{"compound": "Mo1 Ta3 W4", "space_group": "Pmm2", "method": "PET-OMAD-S (machine-learned potential)", "ΔH_f [eV atom⁻¹]": 0.07}
{"compound": "Ag2 O2 S1", "space_group": "Fdd2", "method": "SevenNet-0 (machine-learned potential)", "ΔH_f [eV atom⁻¹]": 0.18}
{"compound": "Ba1 La1 Sr2", "space_group": "P4/mmm", "method": "HSE06", "remark": "doubtful: it includes the strain energy of another functional's geometry", "ΔH_f [eV atom⁻¹]": 0.13}
{"compound": "Au1 In4 Ni3", "space_group": "Im-3m", "method": "LDA", "ΔH_f [eV atom⁻¹]": -0.08}
{"compound": "lanthanum scandate", "space_group": "P2_1/m", "method": "MS1", "remark": "doubtful: it includes the strain energy of another functional's geometry", "ΔH_f [eV atom⁻¹]": -3.61}
{"compound": "LaZnAuAg", "space_group": "R3m", "method": "mBEEF", "ΔH_f [eV atom⁻¹]": -0.49}
{"compound": "Bi1 La2", "space_group": "I4/mmm", "method": "PBEsol", "ΔH_f [eV atom⁻¹]": -0.78}
{"compound": "ordered In0.25Ga0.25Al0.5Sb", "space_group": "Amm2", "method": "LDA", "remark": "doubtful: it includes the strain energy of another functional's geometry", "ΔH_f [eV atom⁻¹]": -0.12}
{"compound": "K3EuBi2S6", "space_group": "C2/m", "method": "HSE06", "ΔH_f [eV atom⁻¹]": -1.13}
{"compound": "Mg3 S4 Sr1", "space_group": "P4/mmm", "method": "mBEEF", "ΔH_f [eV atom⁻¹]": -1.66}
{"compound": "C1 Ge7", "space_group": "Cm", "method": "rVV10", "remark": "doubtful: it includes the strain energy of another functional's geometry", "ΔH_f [eV atom⁻¹]": 0.37}
{"compound": "Al1 Na1 Se4 Si1", "space_group": "I-4", "method": "AM05", "ΔH_f [eV atom⁻¹]": -0.76}